First-principles data

Within OFR2, Ag(W)[0] in cubic AgW3 (Pm-3m) (32 atoms/cell) is found to have a density of states within about 0.4 eV of the Fermi level of 0.594 states/eV per atom. Within DFT-PBEsol, Se(S) (4-fold site) in triclinic MgO7S2 (P-1) (substituted fraction x = 1/8) is found to have a substitution energy of 3.4 eV. Within r2SCAN+D3(BJ), orthorhombic HI2Sc (Cmcm) (remark: doubtful) is found to have an electron effective mass of 1.17 electron masses. Within DFT (LDA), the (11-20) surface of NiCu3 (P-6m2) (5.0 Å film) is found to have a magnetic moment of 0.1 μB per atom. The (100) surface of BeZn3S4 (I-42m) (13.1 Å film) was studied in DFT-HSE06, where its ionization energy equals 7.1 eV. a (101)-oriented rutile O2V surface (P4_2/mnm) (9.5-Å-thick slab) was studied in DFT-PBEsol, where its magnetic moment equals 0.3 μB per atom. Within rev-vdW-DF2, a (111)-oriented cubic Co3Ni surface (Pm-3m) (6.0-Å-thick slab) (remark: doubtful: it includes the strain energy of another functional's geometry) is found to have a surface energy of 2.5 J/m². Within DFT-r2SCAN, the (001) surface of Mg6Pt5Ag (P2/m) (6.8 Å film) is found to have a work function of 4.3 eV. Within DFT-r2SCAN, a (110)-oriented tetragonal AgC2Rb surface (P4/mmm) (12.6-Å-thick slab) is found to have an electron affinity of 2.3 eV. Co(Ni) in rhombohedral F6NiPd (R-3) (substituted fraction x = 1/4) was studied in SCAN+rVV10, where its net spin moment of the cell equals 9 μB and its largest spin moment on one atom equals 2.741 μB. monoclinic Al8Mo3 (C2/m) was studied in HSEsol (remark: doubtful), where its theoretical band gap equals 0.3 eV. Within DFT-PBEsol, a (010)-oriented monoclinic HgSSe2Zn2 surface (Cm) (6.0-Å-thick slab) is found to have an electron affinity of 4.1 eV. Within vdW-DF3-opt2, Al(Sc)[0] in hexagonal AlAuSc (P-62c) (36-atom cell, μi = μi(pure element)) (remark: doubtful: it includes the strain energy of another functional's geometry) is found to have a formation energy of 1.3 eV. Within LAK, rhombohedral Mg2Pt3Si (R-3m) (remark: doubtful: the average over energy may be far from the value at the Fermi level itself, and can even change the other way) is found to have a density of states within about 0.4 eV of the Fermi level of 0.243 states/eV per atom. a (010)-oriented monoclinic Al2GaPSb2 surface (Cm) (10.5-Å-thick slab) was studied in DFT-PBEsol, where its electron affinity equals 4.4 eV. Within rVV10, a nanosheet of monoclinic SSe3SnV (Pm) (number of layers: 2) is found to have a density of states within about 0.2 eV of the Fermi level of 0.500 states/eV per atom. Within r2SCAN+SOC, a (110)-oriented tetragonal Ir2TaTi surface (P4/mmm) (6.1-Å-thick slab) (remark: doubtful: it includes the strain energy of another functional's geometry) is found to have a surface energy of 2.7 J/m². Si(Fe) (4-fold site) in tetragonal Fe3O4 (I4_1/amd) (substituted fraction x = 1/12) was studied in v2-sregTM, where its density of states within about 0.4 eV of the Fermi level equals 0.553 states/eV per atom, its spin polarisation near the Fermi level equals -68.10 %, its net spin moment of the cell equals 50 μB and its largest spin moment on one atom equals 3.983 μB. Within DFT-PBEsol, a (110) film of Sr2CaMg3 (about 9 Å thick (on the ordered crystal's own axes), with Ba for the outermost Ca) is found to have a mean distance to the nearest neighbour of 3.434 Å, a height between the outermost atoms of 6.509 Å and a distance from a replaced site to the nearest atom of the rest of the film of 3.542 Å. Hg(Al) (site 1 of 3) in tetragonal Al3NiPt2 (P-4m2) (substituted fraction x = 1/12) was studied in DFT-HSE06, where its density of states within about 0.4 eV of the Fermi level equals 0.353 states/eV per atom. a (110)-oriented tetragonal C2NZr6 surface (P4_2/mnm) (7.7-Å-thick slab) was studied in DFT-r2SCAN, where its surface energy equals 2.2 J/m². Within AM05, monoclinic AlGaIn2Se4 (Pm) is found to have a formation energy of -0.5 eV per atom. Within DFT-HSE06, monoclinic Nb4S3Se3 (Pm) is found to have a volume of 19 Å³ per atom. Within HSE12, V(In)[0] in tetragonal GaIn2Zr (P4/mmm) (32 atoms/cell) is found to have a density of states within about 0.4 eV of the Fermi level of 0.369 states/eV per atom.